DFT (r2SCAN) predicts that Y3Pd7Si4 (C2/m) has a volume of 17 A^3/atom. r2SCAN shifted to the HSE06 gap + SOC gives Rb4PbP2Se8 (Ibam, #72) an a-axis refractive index at 589 nm of 2.48, a n_b(589 nm) of 2.65 and a n (E ∥ c, λ = 589 nm) of 2.55.